DFT results

Task: estimate the rev-vdW-DF2 result for the reaction Rh(acac)(CO)2* → Rh(acac)(CO)* + CO* on Rh(111) precovered with 5.1 H per nm² (1.57 nm² cell, acac: acetylacetonate).
Answer: rhodium-carbon distance in the activated complex (bond being broken) 2.66 angstrom, magnitude of the imaginary frequency at the transition state in the rigid-slab approximation 231 1/cm, transition-state net Bader charge of the adsorbate -0.25 e and ZPE correction to the forward barrier -0.03 eV